PBE run on tetragonal H2 Na1 Rb1 (space group P4/mmm) finished: theoretical density = 2.119 g/cm^3, average nearest-neighbor distance = 2.784 Å, average distance between Na and its 6 nearest neighbours = 2.787 Å, average distance between Rb and its 6 nearest neighbours = 2.787 Å
r2SCAN run on cubic Be4 Se3 Te1 (space group P-43m), V_Se (q = 0) center, 32-site supercell finished: calculated widest gap in the density of states around EF = 1.713 eV, calculated energy gap between occupied and unoccupied states = 1.713 eV
LDA run on InSb (indium antimonide), (1 1 0)-oriented surface, film thickness 11.7 Å (remark: doubtful: it includes the strain energy of another functional's geometry) finished: specific surface energy = 0.51 J m-2
PBEsol run on trigonal Co2 Ni1 Si6 (space group P-3m1), Mn_Co center, dopant: Mn, 25% finished: DOS near EF (about ±0.4 eV) = 0.335 states/eV per atom, spin polarization around the Fermi energy = -11.59 %, highest spin moment of any atom = 1.349 μ_B
LDA run on chalcopyrite CdSnP2 (space group I-42d) finished: mean atomic volume = 24.4 Å3/atom
rev-vdW-DF2 run on GeSb2Te4 (space group R3m), sheet, 1 layer finished: average nearest-neighbor distance = 2.974 Å, vertical distance between the top and bottom atoms = 11.14 Å, length of lattice vector a = 4.231 Å
MACE-MPA-0+D3(BJ) (machine-learned potential) run on tetragonal O6 Pb1 Sr1 Ti2 (space group I-42m) finished: mean atomic volume = 12.2 Å3/atom
SCAN run on orthorhombic Al1 B1 N1 P1 (space group Pmc21) (remark: doubtful: it includes the strain energy of another functional's geometry) finished: ΔHf = -0.70 eV per atom
AM05 run on HgZn4Se4Te (space group Imm2), (100) surface, 8.4 Å film finished: IP = 5.45 eV
LDA run on tetragonal Hg2 Se1 Te2 Zn1(1 0 0) slab (space group I-4m2), film thickness 4.5 Å finished: IP = 5.48 eV
PBEsol run on tetragonal KFeF3 (potassium iron(II) fluoride) (space group I4/mcm), V_F (q = 0) center (site 2 of 2), 30-site supercell finished: average outward movement of the atoms coordinating the defect site = -0.128 Å, maximum change in position of a host atom = 0.149 Å
MACE-MPA-0 (machine-learned potential) run on cubic Cl6 Cs1 Pt1 Rb1 (space group F-43m) finished: mean atomic volume = 32.6 Å3/atom